single adsorbed cobalt atom on (0001)-oriented titanium strained 1.5% in biaxial tension by DFT (PBEsol) (remark: the adatom is metastable, as it's lower once it enters or rearranges the surface; functionals disagree on its spin) -> distance to the nearest Ti atom (at its lowest site) 2.26 Å, height above the clean surface's outermost atom (at its lowest site) 1.50 Å, magnitude of its Hirshfeld spin moment (at its lowest site) 0.01 μB